{"formula": "CuMnB₂O₈", "sg": "C2", "xc": "GGA-PBE", "net moment [μB per atom]": 0.00}
{"formula": "EuCoO₂", "sg": "P4/mmm", "xc": "r²SCAN", "net moment [μB per atom]": 1.21}
{"formula": "Mg3Mn2V2O8", "sg": "C2/m", "xc": "r²SCAN+rVV10", "net moment [μB per atom]": 0.00}
{"formula": "TaRhSb", "sg": "F4̄3m", "xc": "r²SCAN", "net moment [μB per atom]": 0.27}